First-principles data

Hf1 O2 [#29], Sc-for-Hf substitution, charge 0, spin 1/2, about C1 symmetry, nucleus: Hf with 7 O at 2.03 to 2.24 Å, 2.24 Å from the atom with the most spin | r2SCAN on HSE06 geometries (remark: a lower, rearranged state exists; the electron may be partly the host's own) | spin density integrated over the atom's Voronoi cell: -0.010 electrons